Calculated properties

[PBEsol ΔSCF on r²SCAN+rVV10 geometries] adsorbate-free Ir (111) facet, surface Ir atom (bonded to 9 Ir, and to C and Ir of the adsorbate; 0.2 Å above the adsorbate-free surface's top heavy atom) beside intact adsorbed (1,5-cyclooctadiene)(ethylcyclopentadienyl)iridium, adsorption density 0.63 nm⁻² (remark: its lab check passed, but had no case like this; partly dissociated, with a bond stretched by over 18%): core-level Ir 4f7/2 binding energy (from the Fermi level, calibrated to one measured line) = 60.51 eV, core-level Ir 4f7/2 binding-energy shift (relative to the substrate's own line) = -0.30 eV